Computed values

According to r2SCAN, Sn₅Ge₁₁ (Pmm2, No. 25) has a density of states within about 0.4 eV of the Fermi level of 0.040 states/eV per atom. According to PBE, CrB-type CaSi (Cmcm) (remark: doubtful: the average over energy may be far from the value at the Fermi level itself, and can even change the other way) has a density of states within about 0.4 eV of the Fermi level of 0.417 states/eV per atom.